First-principles data

Calculations on Si: the Si(001) surface with 1 B, 1 Ge and 1 Si added, structure 622a3e with PBEsol yield an energy from the start of 0.05 eV.

With PBEsol, we obtain for GaN: the GaN(10−10) surface with 2 O and 1 H added, and 1 N removed, structure faf0c5 an energy from the start of -0.46 eV.

Calculations on HfO2: the (−111) surface of monoclinic HfO2 with 1 N and 3 H added, and 2 O removed, structure b3605b with PBEsol yield an energy from the start of -2.17 eV.

Calculations on Al2O3: the α-Al2O3(0001) surface with 1 F, 1 O and 1 H added, structure 602005 with PBEsol yield an energy from the start of -1.13 eV.

Calculations on ZrO2: monoclinic ZrO2 with 2 Al and 1 Cl added, and 2 Zr removed, in charge state −1, structure 89063f with PBEsol yield an energy from the start of -0.42 eV.